Simulation summary

rSCAN predicts that PbSi₅GeC₅ (space group Cm) (remark: doubtful: it includes the strain energy of another functional's geometry) has a ΔH_mix relative to PbSi₅Ge₆ (Cm) and PbSi₅C₆ (Cm) of 293.4 meV per atom.